CaGaGeH [P3m1, no. 156], (112̄0) surface, 8.3 Å thick / revPBE / electron affinity: 3.4 eV
Mg₂ZnO₃ [C2/m, no. 12] / DFT-PBEsol / lattice constant a: 9.477 Å / lattice constant b: 4.230 Å / lattice constant c: 5.983 Å / density: 4.733 g/cm³ / mean distance to the nearest neighbour: 2.098 Å / β of the conventional cell: 108.6 °
gamma-LiAlO₂, (001) surface, 7.8 Å thick / PBE0@PBE / electron affinity: 1.8 eV
AgAuCuSn [P3m1, no. 156], (112̄0) surface, 4.2 Å thick / PBE+D3 / work function: 4.4 eV
zinc-blende HgSe [F-43m], (110) surface, 8.7 Å film / DFT-r2SCAN / electron affinity: 4.7 eV
ordered AlTe₀.₅Se₀.₅ [P6₃mc, no. 186], Sb(Se) defect, sublattice concentration 1/8 / DFT-r2SCAN / net spin moment of the cell: 1 μB / largest spin moment on one atom: 0.174 μB
ordered Mg₀.₅Hg₀.₂₅Zn₀.₂₅Se [Cm, no. 8], (010) surface, 6.3 Å thick / DFT-PBEsol / mean distance to the nearest neighbour: 2.482 Å / distance between the film's outermost nuclei: 4.630 Å / shortest distance between two atoms: 2.371 Å
TaSiCSn [Pmm2, no. 25], Al(Ta) defect, 12.5% Al-doped / optB86b-vdW / density of states within about 0.4 eV of the Fermi level: 0.452 states/eV per atom
La₂SnS₅ [Pbam, no. 55], Bi(Sn) defect, sublattice concentration 1/4 / DFT-PBE (remark: doubtful) / density of states within about 0.4 eV of the Fermi level: 0.161 states/eV per atom
Ga₂AlP₂Sb [P3m1, no. 156], (112̄0) surface, 8.1 Å thick / PW91 (remark: doubtful: it includes the strain energy of another functional's geometry) / surface energy: 0.5 J/m2
NiCu [P6̄m2, no. 187], (112̄0) surface, 6.2 Å thick / DFT-r2SCAN (remark: doubtful: it includes the strain energy of another functional's geometry) / surface energy: 2.1 J/m2
Pd [Fm3̄m, no. 225], Hᵢ (q = 0) defect, 27-atom simulation cell, with respect to the elemental phases / PBE+D2 (remark: doubtful: it includes the strain energy of another functional's geometry) / formation energy: -0.1 eV
2H-WSSe [P63mc], sheet, 1 layer / r2SCAN+D3(BJ) / cleavage energy: 0.5 J/m2
wurtzite GaN [P63mc], (10-10) surface, 5.5 Å film / DFT-PBEsol / ionization potential: 5.8 eV [measured: GaN (P63mc): ionisation energy 7.5 eV (p-type; sum of electron affinity and band gap)]
ordered WTaS₁.₅Te₀.₅Se₂ [P3m1, no. 156] / rVV10 / formation energy: -0.6 eV/atom
ScInN2 [P4/mmm], O substituting for N (next to 2 In and 4 Sc), 1 in 16 / DFT (LDA) (remark: doubtful) / net spin moment of the cell: 0.000 μB / largest spin moment on one atom: 0.000 μB